Calculated properties

DFT-PBEsol run on rhombohedral Cu3VS3Se in No. 160, uniaxially strained by -0.75% along [11-20] finished: εs = 8
DFT-PBEsol run on rhombohedral Ca3Ta2O8 in No. 166 finished: εs = 36
r2SCAN+D3(BJ)-ATM run on monoclinic YSeF in No. 12 finished: εs = 14
DFT-PBEsol run on Al3As2P in P3m1 finished: εs = 11
DFT-PBEsol run on orthorhombic LiSb3O4Br2 in No. 38, lattice fixed to that of LiSb3O4Cl2 finished: εs = 31
r2SCAN+D3(BJ)-ATM run on orthorhombic MgGe2O5 in No. 63 finished: εs = 12
r2SCAN+D3(BJ) run on cubic Ca3SbBr3 in No. 221 finished: εs = 10
DFT-PBEsol run on TeO3 in R-3c, +1.6% biaxial strain in the (10-10) plane, other dimensions held (remark: doubtful) finished: εs = 15
DFT-PBEsol run on tetragonal Cs5CuO2Te in No. 123, pressurized to 0.5 GPa (remark: doubtful) finished: εs = 11
DFT-r2SCAN run on orthorhombic Ca2SnO4 in No. 55, pressurized to 9 GPa finished: εs = 10
DFT-PBEsol run on orthorhombic CsBrF2 in No. 58, ε_biax = +1.5% in the (010) plane finished: εs = 6
DFT-PBEsol run on rhombohedral Ga3VO7 in No. 160 finished: εs = 11
DFT-PBEsol run on orthorhombic PbSi4C5 in No. 44 (remark: doubtful) finished: εs = 13
DFT-r2SCAN run on Li4Ag4Se3S in Cm (remark: doubtful) finished: εs = 12
DFT-r2SCAN run on Zr3GeO8 in Pmmm finished: εs = 34
DFT-PBEsol run on orthorhombic Cd2Zn3S3Se2 in No. 44, ε_biax = +2% in the (010) plane (remark: doubtful) finished: εs = 10